| Formula | Case | Method | Remark | Mean Born effective charge Z*aa of Pb [e] | Average Pb Born charge Z* parallel to b [e] | avg. Pb Born effective charge (BEC, cc component) [e] | Mean Born effective charge Z*aa of Ba [e] | Average Ba Born charge Z* parallel to b [e] | avg. Ba Born effective charge (BEC, cc component) [e] |
|---|---|---|---|---|---|---|---|---|---|
| perovskite BaTiO3 with 2 Pb for Ba in 8 formula units | one quasi-random cell, stress-free, space group Cm, pseudocubic axes a ≤ b ≤ c | PBEsol on r²SCAN+rVV10 geometries | not checked against measurements | 3.44 | 3.44 | 3.72 | 2.84 | 2.84 | 2.84 |